formula  system  method  remark  quadrupole coupling C_Q of ¹⁷O [MHz]  field-gradient asymmetry η
low-density amorphous InGaZnO4 (5.24 g/cm³)  O atom (of a hydroxyl; neighbours Zn at 1.96 Å (which has 4 O), Zn at 2.01 Å (4 O); H at 0.967 Å; 0.97 Å from the defect) at interstitial H (charge -1; as a hydroxyl; nearest metals Zn at 2.4 Å, Zn at 2.4 Å, Ga at 2.7 Å, In at 3.0 Å and Zn at 3.4 Å)  r²SCAN  such values missed their lab check; a learned potential made the glass; metals trap two of the electrons, and in HSE06 such forms are almost never as stable as charge +1; includes a lasting rearrangement of the glass  -6.60  0.30